Simulation summary

Zr₃VAs₅ (space group P6₃/mcm) | DFT-r2SCAN | computed bandgap 0.00 eV